{"formula": "ErRhIn", "sg": "P-62m", "xc": "r²SCAN", "reflectance (450 nm) [%]": 54, "reflectance (550 nm) [%]": 45, "reflectance (633 nm) [%]": 48, "reflectance (650 nm) [%]": 49}
{"formula": "Ga2 Mg1 Sr4", "sg": "R-3m, no. 166", "xc": "r²SCAN", "permittivity at 633 nm (ε1)": 0.24, "permittivity at 633 nm (ε2)": 14}
{"formula": "F6 K2 Na1 Sb1", "sg": "P21/c, no. 14", "xc": "r2SCAN shifted to the HSE06 gap", "onset of direct absorption at 1 per μm [eV]": 5.50, "calculated onset above band gap [eV]": 0.07, "onset of direct absorption at 10 per μm [eV]": 5.55, "direct absorption at 589 nm [per μm]": 0.00, "efficiency of an ideal solar cell 0.5 μm thick by direct absorption [%]": 0.0}
{"formula": "In2 Ni1 Pt3 Y2", "sg": "P3m1, no. 156", "xc": "r²SCAN", "nearest neighbours (Ni–In) [Å]": 2.69, "nearest neighbours (Pt–In) [Å]": 2.73, "nearest neighbours (Ni–Pt) [Å]": 2.76, "nearest neighbours (Y–Pt) [Å]": 2.92, "nearest neighbours (Y–Ni) [Å]": 2.94}
{"formula": "Ga2 Rh3 Sc1", "sg": "P-3m1, no. 164", "xc": "r²SCAN", "electrons per atom (filled shells, Sc 3d)": 1.8, "band centre from the Fermi level (filled shells, Sc 3d) [eV]": -3.39, "electrons per atom (filled shells, Rh 4d)": 8.4, "band centre from the Fermi level (filled shells, Rh 4d) [eV]": -3.18, "electrons per atom (filled shells, Ga 4s)": 1.1, "band centre from the Fermi level (filled shells, Ga 4s) [eV]": -7.86}
{"formula": "ordered FrI0.25Br0.75", "sg": "Cmmm, no. 65", "xc": "HSE06", "calculated least direct gap [eV]": 4.66, "calculated band gap with spin-orbit coupling [eV]": 4.33, "calculated least direct gap with spin-orbit coupling [eV]": 4.33}
{"formula": "Co5 Ge1 Mn6", "sg": "Cmmm, no. 65", "xc": "r²SCAN", "mean Bader charge (Mn) [e]": 0.46, "mean Bader charge (Co) [e]": -0.42, "mean Bader charge (Ge) [e]": -0.63}
{"formula": "Magnéli phase Ti6O11", "xc": "HSE06", "sizes of the largest moments within atomic spheres (Ti) [μB]": 0.57}
{"formula": "S4 Ti1 Zr2", "sg": "C2/m, no. 12", "xc": "r²SCAN", "plasma frequency [eV]": 2.16, "rms Fermi velocity [×10⁵ m/s]": 3.04, "resistivity times mean free path [×10⁻¹⁶ Ω m²]": 34.3, "lowest plasma frequency [eV]": 1.69, "highest plasma frequency [eV]": 2.45, "resistivity times mean free path along best axis [×10⁻¹⁶ Ω m²]": 26.4}
{"formula": "Ba1 F1 Sb1 Te2", "sg": "P4/nmm, no. 129", "xc": "r2SCAN+rVV10", "volume [Å³/atom]": 30}
{"formula": "Mn2 S4 Sc1", "sg": "P41, no. 76", "xc": "r²SCAN", "distance to the next valence band of its spin [eV]": 0.00}
{"formula": "Co2 Mg1 Ti1", "sg": "P4/mmm, no. 123", "xc": "r²SCAN", "nearest neighbours (Ti–Co) [Å]": 2.52, "nearest neighbours (Mg–Co) [Å]": 2.69}
{"formula": "As1 Na3 Se3", "sg": "P213, no. 198", "xc": "r2SCAN+rVV10", "electrons per atom (filled shells, As 4s)": 1.8, "band centre from the valence band top (filled shells, As 4s) [eV]": -10.20, "electrons per atom (filled shells, As 4p)": 2.9, "electrons per atom (filled shells, Se 4p)": 4.9, "band centre from the valence band top (filled shells, Se 4p) [eV]": -1.51}
{"formula": "Ba1 Cu2 Zn1", "sg": "Pmmn, no. 59", "xc": "r²SCAN", "electrons per atom (filled shells, Ba 5p)": 6.0, "band centre from the Fermi level (filled shells, Ba 5p) [eV]": -14.22, "electrons per atom (filled shells, Cu 3d)": 9.8, "band centre from the Fermi level (filled shells, Cu 3d) [eV]": -3.16, "electrons per atom (filled shells, Zn 3d)": 10, "band centre from the Fermi level (filled shells, Zn 3d) [eV]": -7.43}
{"formula": "CsPbAsO4", "sg": "P21/m", "xc": "r2SCAN+SOC", "r2SCAN gap with the coupling [eV]": 3.75}
{"formula": "Bi2 Ga1 Rb3", "sg": "Ibam, no. 72", "xc": "r2SCAN+rVV10", "electron density of states mass [m_e]": 0.079, "effective density of conduction states at 300 K [per cm³]": 5.6e+17, "distance to the next conduction band [eV]": 0.87, "hole mass [m_e]": 1.3, "hole density of states mass [m_e]": 3.7, "effective density of valence states at 300 K [per cm³]": 1.8e+20}
{"formula": "Eu2(C2O4)(HPO3)2·4H2O", "sg": "P-1, no. 2", "xc": "r²SCAN", "other spins edge below the valence band top [eV]": 0.14, "other spins edge above the conduction band bottom [eV]": 3.60}
{"formula": "Au1 La2 Pt1", "sg": "Pmc21, no. 26", "xc": "r²SCAN", "mean Bader charge (La) [e]": 1.48, "mean Bader charge (Pt) [e]": -1.60, "mean Bader charge (Au) [e]": -1.37}
{"formula": "Pd3 Rh1 Te8", "sg": "C2/m, no. 12", "xc": "r2SCAN+rVV10", "states at the Fermi level per eV per atom of its element (Pd 4d)": 0.23, "states at the Fermi level per eV per atom of its element (Rh 4d)": 0.23, "states at the Fermi level per eV per atom of its element (Te 5s)": 0.024, "states at the Fermi level per eV per atom of its element (Te 5p)": 0.33}
{"formula": "WAlB MAB phase", "xc": "r²SCAN", "interband ε2 (3 eV)": 18, "interband ε2 (5 eV)": 18}
{"formula": "CeCuNTe", "sg": "P4/nmm", "xc": "r²SCAN", "electron effective mass [m_e]": 8.30}
{"formula": "Nb3 O24 P6 Sb1", "sg": "R3, no. 146", "xc": "r²SCAN", "mean Bader charge (Nb) [e]": 3.02, "mean Bader charge (Sb) [e]": 2.27, "mean Bader charge (P) [e]": 3.90, "mean Bader charge (O) [e]": -1.45}
{"formula": "Ba5 Ir2 O10", "sg": "C2221, no. 20", "xc": "r2SCAN shifted to the HSE06 gap", "refractive index at 589 nm (along a)": 1.71, "refractive index at 589 nm (along b)": 1.81, "refractive index at 589 nm (along c)": 3.08}
{"formula": "I1 La3 O8", "sg": "Cmcm, no. 63", "xc": "r2SCAN+SOC", "valence spin splitting [meV]": 0.00, "valence spin splitting coefficient α [eV Å]": 0.00, "conduction spin splitting [meV]": 0.00, "conduction spin splitting coefficient α [eV Å]": 0.00}
{"formula": "Cu1 Pt5 Zn6", "sg": "P2/m, no. 10", "xc": "r²SCAN", "mean Bader charge (Pt) [e]": -0.74, "mean Bader charge (Cu) [e]": 0.12, "mean Bader charge (Zn) [e]": 0.60}
{"formula": "Ir1 Pd2 Te6", "sg": "P-31m, no. 162", "xc": "r2SCAN+rVV10", "reflectance (450 nm) [%]": 61, "reflectance (550 nm) [%]": 58, "reflectance (633 nm) [%]": 60, "reflectance (650 nm) [%]": 60}
{"formula": "NaBi2RhO6", "sg": "R3", "xc": "r²SCAN", "mean Bader charge (Na) [e]": 0.87, "mean Bader charge (Bi) [e]": 2.14, "mean Bader charge (Rh) [e]": 1.51, "mean Bader charge (O) [e]": -1.11}
{"formula": "F8 Pb2 Rh1", "sg": "P-1, no. 2", "xc": "HSE06", "calculated band gap [eV]": 1.7}
{"formula": "I4 Li2 Pb1", "sg": "C2/m, no. 12", "xc": "r2SCAN shifted to the HSE06 gap+SOC", "refractive index at long wavelengths": 2.29, "electronic permittivity": 5.24, "refractive index at 589 nm": 2.52, "birefringence at long wavelengths": 0.107, "birefringence at 589 nm": 0.180, "onset of direct absorption at 1 per μm [eV]": 2.52}
{"formula": "K2LaYTe4", "sg": "P2/m", "xc": "HSE06", "calculated least direct gap [eV]": 2.06, "calculated band gap with spin-orbit coupling [eV]": 1.75, "calculated least direct gap with spin-orbit coupling [eV]": 1.76}
{"formula": "Br8 Fe2 La1", "sg": "Cm, no. 8", "xc": "r2SCAN+U+rVV10", "energy above hull [meV/atom]": 126, "density [g/cm³]": 4.05}
{"formula": "O6 Sc1 Y3", "sg": "Ia-3, no. 206", "xc": "r²SCAN", "field gradient Vzz (O) [×10²¹ V/m²]": 2.33, "field gradient's asymmetry (O)": 0.30, "quadrupole coupling size (O) [MHz]": 1.44, "highest NQR line (O) [MHz]": 0.426}